{"compound": "19H-SiC", "system": "under biaxial strain of -1.5% in the (0001) plane", "method": "DFT (PBE)", "E_strain [meV atom⁻¹]": 9.102, "half-trace of the in-plane stress tensor (compression negative) [GPa]": -9.275}
{"compound": "LiNbO3-type MgSiO₃", "system": "uniaxial [1-100] strain of -1.6%", "method": "revPBE", "E_strain [meV atom⁻¹]": 2.816, "σ (uniaxial, tension positive) [GPa]": -6.056}
{"compound": "wurtzite InSb", "system": "under biaxial strain of +2% in the (10-10) plane", "method": "DFT (PBE)", "E_strain [meV atom⁻¹]": 6.251, "half-trace of the in-plane stress tensor (compression negative) [GPa]": 1.369}
{"compound": "SiO2", "space_group": "P6422", "system": "+1% uniaxial strain along [11-20], other dimensions held", "method": "DFT (r2SCAN)", "E_strain [meV atom⁻¹]": 0.740, "σ (uniaxial, tension positive) [GPa]": 2.103}
{"compound": "Hf₄Zr₂NbN₇", "space_group": "C2/m, No. 12", "system": "uniaxial [001] strain of +3%", "method": "MACE-MPA-0 (machine-learned potential)", "E_strain [meV atom⁻¹]": 8.651, "σ (uniaxial, tension positive) [GPa]": 7.685}
{"compound": "Zr₃N₂O₃", "space_group": "Cmc2₁, No. 36", "system": "under biaxial strain of +1.5% in the (001) plane", "method": "DFT (PBEsol)", "E_strain [meV atom⁻¹]": 7.044, "half-trace of the in-plane stress tensor (compression negative) [GPa]": 5.317}
{"compound": "ordered Cd₀.₅Zn₀.₅S", "space_group": "P-4m2, No. 115", "system": "under biaxial strain of -0.5% in the (110) plane", "method": "Stillinger-Weber (force field)", "E_strain [meV atom⁻¹]": 0.385, "half-trace of the in-plane stress tensor (compression negative) [GPa]": -0.564}
{"compound": "SiGeN2O", "space_group": "Cc", "system": "+2% uniaxial strain along [100], other dimensions held", "method": "DFT (PBE)", "E_strain [meV atom⁻¹]": 3.493, "σ (uniaxial, tension positive) [GPa]": 4.501}